Calculated properties

gas-phase dissociative ionization e⁻ + nOctSH → CH3CH2CH2CH2CH2CH2CH2CH2S + H⁺ + 2 e⁻, parent molecule: 1-octanethiol by ωB97M-V//ωB97X-D3(BJ) (remark: not checked against measurements) -> thermochemical threshold energy at 0 K 17.12 eV
gas-phase reaction MoO2Cl2(NH3) → MoO2Cl2 + NH3 by ωB97M-V//PBE0-D3(BJ) (remark: this method missed its lab check) -> bond dissociation enthalpy at 298 K 66.0 kJ/mol, Gibbs energy of reaction at 298 K and 1 bar 24 kJ/mol, Gibbs energy of reaction at 500 K and 1 bar -5 kJ/mol, Gibbs energy of reaction at 700 K and 1 bar -34 kJ/mol
low-density non-crystalline InGaZnO4 (mass density 4.75 g/cm³), Zn atom (bonded to 4 O; 3.41 Å from the defect) at an O vacancy holding one H (charge -1; as H on metal; the missing O was bonded to 2 In, 1 Ga and 1 Zn; nearest metals Ga at 1.7 Å, Zn at 2.6 Å, In at 2.6 Å, In at 3.0 Å and Zn at 3.4 Å) by LAK on r2SCAN geometries (remark: such values missed their lab check; a learned potential made the glass; it may ionize in a larger cell; metals trap two of the electrons, and in HSE06 such forms are almost never as stable as charge +1; includes a lasting rearrangement of the glass) -> quadrupole coupling C_Q of ⁶⁷Zn 19.7 MHz
amorphous Si3N4 with 4.3 NH2 and 4.3 NH per nm², reaction Ru(tmm)(CO)3 → Ru(tmm)(CO)2* + CO (Ru(tmm)(CO)3 = tricarbonyl(trimethylenemethane)ruthenium) at a full inhibitor layer of acetylacetone (enol) (bound by Hacac + NH2* → C5H7O2* + NH3; 3.4 per nm²), less one molecule per cell,, 1.16 nm² cell, gas at 10 Pa by transition-state theory on rev-vdW-DF2//r2SCAN+rVV10 (remark: not checked against measurements; from a constrained structure, not a true saddle; its edge-sharing tetrahedra may be unusually reactive; one patch of a glass that a learned potential made; the slab has a lower form; with estimated vibrations) -> log10 of the net rate per site in s⁻¹, ignoring competing reactions (150 °C) -17.0, log10 of the net rate per site in s⁻¹, ignoring competing reactions (250 °C) -13.7, log10 of the net rate per site in s⁻¹, ignoring competing reactions (350 °C) -11.5
electron-induced heterolysis Pd(OAc)2 → Pd(OAc)⁺ + OAc⁻ in the gas phase by B2GP-PLYP-D3(BJ)//ωB97X-D3(BJ) (remark: not checked against measurements) -> thermochemical threshold energy at 0 K 8.78 eV
the reactant complex of the gas-phase protolysis ZrF4 + CH3OH → Zr(CH3O)F3 + HF, singlet by ωB97M-V//ωB97X-D3(BJ) (remark: not checked against measurements) -> enthalpy at 298 K relative to the separated reactants -82.1 kJ/mol
2H-WS2, silicon dopant on a sulfur site by HSE06 (remark: may be too deep) -> transition level above valence band (0/-1) 0.30 eV, transition level below conduction band (0/-1) 1.29 eV, transition level above valence band (-1/-2) 1.25 eV, transition level below conduction band (-1/-2) 0.34 eV
CsCl-type RuSi (Pm-3m) by rev-vdW-DF2 -> shortest Ru-Ru distance 2.931 Å, shortest Ru-Si distance 2.538 Å, shortest Si-Si distance 2.931 Å
aqueous reaction with reactants S(O)2(OH)(OOH) and SiH2(SiH3)2 and products H2SO4 and SiH(OH)(SiH3)2, solutes in molecular (undissociated) form, 1 M in pure water, implicit solvation only by PBE0-D3(BJ)/SMD//B3LYP-D4 (remark: checked against only a few measurements) -> Gibbs energy of reaction at 25 °C -415.0 kJ/mol
Cu(P(CH3)3) adsorbed on Al-terminated θ-CuAl2(001) by rev-vdW-DF2 (remark: this method missed its lab check) -> formation energy (against Cu(s), CH4(g), PH3(g) and H2(g)) 0.05 eV
low-cristobalite SiO2(101) carrying 4.9 single silanol (≡Si–OH) sites per nm², etch step (*O)SiF3 + H2O(g) → *OH + SiF3(OH)(g) (H2O breaking the last Si-O back bond), periodic slab with a lateral area of 1.63 nm² by rev-vdW-DF2//r2SCAN+rVV10 (remark: not checked against measurements) -> adsorption energy before reaction (negative if bound) -0.53 eV, reaction energy (from the separated reactants to the separated products) 0.30 eV, reaction energy (from the separated reactants to the adsorbed products, before desorption) -0.35 eV, desorption energy of the gaseous product 0.65 eV
monolayer GeS (SnS type), uniaxial strain ε = +2% (zigzag), other in-plane axis fixed, optimized from a polar initial guess by r2SCAN (remark: not checked against measurements) -> lattice constant along the armchair axis 4.690 Å, lattice constant along the zigzag axis 3.606 Å, thickness between its outer atomic planes 2.59 Å, polar displacement of the metals along the armchair axis 0.749 Å, in-plane 2D polarization 537 pC/m, effective charge of a metal atom over its polar displacement 3.8 e
HI* → H* + I* on Si-terminated NbSi2(10-12) by harmonic transition-state theory on rev-vdW-DF2 (remark: this method missed its lab check on barriers; the surface itself rearranges) -> log10 of the forward rate constant in s⁻¹ (200 °C) 12.0, log10 of the forward rate constant in s⁻¹ (300 °C) 12.2, log10 of the forward rate constant in s⁻¹ (400 °C) 12.3, log10 of the backward rate constant in s⁻¹ (300 °C, per site at unit coverages) -2.4, log10 of the reaction probability per collision from the gas (300 °C) -0.2
a free-standing (-201) film of 6 cation layers cut from β (C2/m) Ga2O3, indexed on a 12.2 × 3.0 × 5.8 Å cell, at +2% biaxial strain, bare by one-shot HSE06 on r2SCAN+rVV10 orbitals and geometries (remark: not checked against measurements) -> surface energy (mean of both faces, relative to the equally strained crystal) 0.83 J/m2, energy relative to the bulk β (C2/m) phase without strain 221.1 meV per cation, energy of the equally strained crystal that it was cut from relative to the bulk β (C2/m) phase without strain 20.3 meV per cation
CoCp(CO)2 adsorbed on amorphous HfO2 with 6.7 OH per nm², molecular adsorption, coverage 0.84 nm⁻² by HSE06-D3//r2SCAN+rVV10 (remark: not checked against measurements; one small patch, and a learned potential made the glass) -> adsorption energy (negative if bound) -1.12 eV
hexagonal SrAu5 (P6/mmm), relaxed using the r2SCAN functional by r2SCAN + SOC -> ballistic conductance per area (across the (0001) plane) 0.645 ×10¹⁵ S/m², ballistic conductance per area (across the (10-10) plane) 0.410 ×10¹⁵ S/m², ballistic conductance per area (across the (11-20) plane) 0.425 ×10¹⁵ S/m², ballistic conductance per area (across the (10-11) plane) 0.587 ×10¹⁵ S/m²